Simulation summary

AgCuCdGeS4 in I-4, #82 | r2SCAN+rVV10 | hole conductivity effective mass (directional harmonic mean): 0.364 m_e
Ga2Al3PAs4 in R3m, #160 | PBEsol | hole conductivity effective mass (directional harmonic mean): 0.183 m_e
Cd4ZnSe2Te3 in R3m, #160 | PBEsol (remark: doubtful: the gap is so narrow that the bands may be inverted) | hole conductivity effective mass (directional harmonic mean): 0.130 m_e
Y3Sc2Al2N7 in R-3m, #166 | r2SCAN+D3(BJ)-ATM | hole conductivity effective mass (directional harmonic mean): 0.472 m_e
K2CuBi in Cmcm, #63 | TASK | hole conductivity effective mass (directional harmonic mean): 1.727 m_e
MgZnGeSe4 in I-4 | mTASK | hole conductivity effective mass (directional harmonic mean): 0.759 m_e
BaSr3Sn2S8 in C2 | r2SCAN | hole conductivity effective mass (directional harmonic mean): 0.783 m_e | highest Gamma-point phonon wavenumber of the calculated cell: 359.9 cm⁻¹ | Sr2SnS4–Ba2SnS4 mixing energy (Ama2 endmembers as reference): 1.640 meV/atom
In2SeBr2Cl2 in Fmmm | SCAN+rVV10 | hole conductivity effective mass (directional harmonic mean): 0.434 m_e | In2SeCl4–In2SeBr4 mixing energy (I4/mmm endmembers as reference): -1.791 meV/atom
OsSi4Sb4 in P1, #1 | PBEsol | hole conductivity effective mass (directional harmonic mean): 0.865 m_e | G_VRH: 56.71 GPa | E_VRH: 140.7 GPa | Poisson's ratio (Hill): 0.240 | polycrystalline P-wave velocity: 5.076 km/s
K2MgCdAs2 in P-4m2, #115 | r2SCAN (remark: doubtful) | hole conductivity effective mass (directional harmonic mean): 0.552 m_e
Rb2MgSiTe4 in I-42m, #121 | TASK (remark: doubtful) | hole conductivity effective mass (directional harmonic mean): 1.247 m_e
K2AlInO4 in P2/m, #10 | r2SCAN+D3(BJ) (remark: doubtful) | hole conductivity effective mass (directional harmonic mean): 1.447 m_e
ordered Na1.5Li0.5Te in P-4m2, #115 | r2SCAN | hole conductivity effective mass (directional harmonic mean): 0.699 m_e
Cs2CaSe2 in Ibam, #72 | r2SCAN | hole conductivity effective mass (directional harmonic mean): 1.223 m_e
In2Al3PAs4 in I-4m2, #119 | r2SCAN | hole conductivity effective mass (directional harmonic mean): 0.218 m_e
Ti2Ni2InBi in I-42d, #122 | r2SCAN+rVV10 | hole conductivity effective mass (directional harmonic mean): 0.845 m_e
Sc2InGaN4 in R-3m, #166 | r2SCAN | hole conductivity effective mass (directional harmonic mean): 0.629 m_e
Rb4TlBr5 in I4, #79 | HSE06 (remark: doubtful) | hole conductivity effective mass (directional harmonic mean): 1.169 m_e
LaAgW2O8 in I-4, #82 | PBEsol (remark: doubtful) | hole conductivity effective mass (directional harmonic mean): 5.572 m_e
Li2MgHgF6 in R3 | r2SCAN (remark: doubtful) | hole conductivity effective mass (directional harmonic mean): 3.610 m_e
LiCu3SSe in P3m1, #156 | MS0 | hole conductivity effective mass (directional harmonic mean): 0.604 m_e
GeBiO2I in I4mm, #107 | AM05 | hole conductivity effective mass (directional harmonic mean): 1.809 m_e
Y3ScS6 in Cm, #8 | HSE06+D3(BJ) | hole conductivity effective mass (directional harmonic mean): 0.757 m_e | G_VRH: 23.31 GPa | E_VRH: 59.67 GPa | highest Gamma-point phonon wavenumber of the calculated cell: 343.0 cm⁻¹ | Sc2S3–Y2S3 mixing energy (P-3m1 endmembers as reference): 13.55 meV/atom | Poisson's ratio (Hill): 0.280
CsIrTe2 in P63/mmc, #194 | SOGGA11 | hole conductivity effective mass (directional harmonic mean): 0.820 m_e | G_VRH: 21.32 GPa | E_VRH: 53.35 GPa | C11: 97.75 GPa | C12: 31.07 GPa
CuPS4 in P-1 | HSE06+D3(BJ) | hole conductivity effective mass (directional harmonic mean): 1.429 m_e | G_VRH: 8.19 GPa | E_VRH: 21.60 GPa | Poisson's ratio (Hill): 0.319
LiCa2AgI6 in R3, #146 | PBEsol (remark: doubtful) | hole conductivity effective mass (directional harmonic mean): 3.350 m_e
KCl2F in P4/mmm, #123 | r2SCAN (remark: doubtful) | hole conductivity effective mass (directional harmonic mean): 2.141 m_e
Ga3BP4 in P-4m2, #115 | vdW-DF | hole conductivity effective mass (directional harmonic mean): 0.248 m_e
Na2SnGeI6 in R3, #146 | HSE06 | hole conductivity effective mass (directional harmonic mean): 0.432 m_e | G_VRH: 3.46 GPa | E_VRH: 8.48 GPa | C11: 10.35 GPa | C12: 3.96 GPa | C13: 2.86 GPa
KRhO2 in R3m, #160 | r2SCAN | hole conductivity effective mass (directional harmonic mean): 4.980 m_e
CdCu2SiSe4 in I-42m, #121 | BEEF-vdW (remark: doubtful: the gap is so narrow that the bands may be inverted) | hole conductivity effective mass (directional harmonic mean): 0.180 m_e
LaTlO3 in P63/mmc, #194 | PBEsol (remark: doubtful) | hole conductivity effective mass (directional harmonic mean): 3.443 m_e